Calculated properties

1. ScBiO2Se [Cmcm]: MACE-MPA-0 (machine-learned potential) (remark: doubtful: the cell and its end members may not have kept one structure) energy of mixing from Bi2O2Se and Sc2O2Se in the I4/mmm structure 35.81 meV/atom